Calculated properties

Calculations on a neutral Sc vacancy defect in Y2Sc2InN5 (R-3m) (supercell of 30 atoms) with TPSS (remark: doubtful: the moment doesn't fit the electron count, so bands are partly filled on this k-mesh) yield a net magnetic moment of the simulation cell (spin only) of 2.03 μB and a largest local magnetic moment (spin contribution) of 0.258 μB.

With PBEsol, we obtain for a S-for-Br substitution (site 2 of 2) in Ba4GeBr4 (P-43m) (with 25% sulfur) a net magnetic moment of the simulation cell (spin only) of 1 μB.

With PBEsol+D3(BJ), we obtain for a neutral Se vacancy defect (site 2 of 2) in Hg6SSe2Te3 (P3m1) (supercell of 36 atoms) (remark: doubtful) a net magnetic moment of the simulation cell (spin only) of 0.000 μB.

Calculations on an Au-for-Pt substitution in PtI2 (platinum(II) iodide) (P-1) (on 1 of 12 sublattice sites) with PBE (remark: doubtful) yield a net magnetic moment of the simulation cell (spin only) of 0.491 μB and a largest local magnetic moment (spin contribution) of 0.097 μB.

Calculations on a Fe-for-Mo substitution in 3R-molybdenum ditelluride (with 8.33% iron) with LDA yield a net magnetic moment of the simulation cell (spin only) of 1.948 μB and a largest local magnetic moment (spin contribution) of 1.368 μB.

With PBE, we obtain for a neutral Mg vacancy defect (site 2 of 5) in ordered Mg0.875Zn0.125O (P2/m) (supercell of 32 atoms) a net magnetic moment of the simulation cell (spin only) of 1.999 μB and a largest local magnetic moment (spin contribution) of 0.247 μB.

Calculations on a Ta-for-Zr substitution (6-fold site) in ordered ZrS0.5SeTe0.5 (P3m1) (on 1 of 8 sublattice sites) with PBEsol (remark: doubtful) yield a net magnetic moment of the simulation cell (spin only) of 0.414 μB and a largest local magnetic moment (spin contribution) of 0.103 μB.

Calculations on a neutral Al vacancy defect (site 3 of 4) in ordered AlSe0.25S0.75 (P3m1) (supercell of 32 atoms) with r²SCAN+D3(BJ) (remark: doubtful) yield a net magnetic moment of the simulation cell (spin only) of 0.122 μB and a largest local magnetic moment (spin contribution) of 0.005 μB.

Calculations on a substitutional Br impurity in Se (selenium) (P3121) (on 1 of 27 sublattice sites) with PBE (remark: doubtful) yield a net magnetic moment of the simulation cell (spin only) of 0.024 μB and a largest local magnetic moment (spin contribution) of 0.003 μB.

With r2SCAN, we obtain for a neutral Ga vacancy defect in ZnGaPS (R3m) (supercell of 28 atoms) a net magnetic moment of the simulation cell (spin only) of 3.001 μB and a largest local magnetic moment (spin contribution) of 0.357 μB.

With PBE, we obtain for a neutral Ti vacancy defect in TiVO4 (Cmmm) (supercell of 24 atoms) a net magnetic moment of the simulation cell (spin only) of 0.000 μB and a largest local magnetic moment (spin contribution) of 0.000 μB.

With r2SCAN, we obtain for an In-for-Ge substitution in ordered Si0.875Ge0.125 (Cm) (on 1 of 4 sublattice sites) (remark: doubtful) a net magnetic moment of the simulation cell (spin only) of 0.091 μB and a largest local magnetic moment (spin contribution) of 0.011 μB.

With LDA, we obtain for a neutral N vacancy defect in Sr2BN2Br (R-3m) (supercell of 24 atoms) a net magnetic moment of the simulation cell (spin only) of 0.911 μB and a largest local magnetic moment (spin contribution) of 0.051 μB.

With r2SCAN, we obtain for a neutral Al-on-Co antisite in CoAl (cobalt aluminide) (P213) (supercell of 32 atoms) (remark: doubtful) a net magnetic moment of the simulation cell (spin only) of 10.64 μB.

Calculations on a F-for-O substitution in monoclinic sodium hydroxide (P21/m) (on 1 of 8 sublattice sites) with PBEsol (remark: doubtful) yield a net magnetic moment of the simulation cell (spin only) of 0.125 μB and a largest local magnetic moment (spin contribution) of 0.009 μB.

Calculations on a neutral Ge vacancy defect (site 9 of 15) in ordered Si0.0625Ge0.9375 (P3m1) (supercell of 48 atoms) with LDA (remark: doubtful) yield a net magnetic moment of the simulation cell (spin only) of 0.166 μB and a largest local magnetic moment (spin contribution) of 0.035 μB.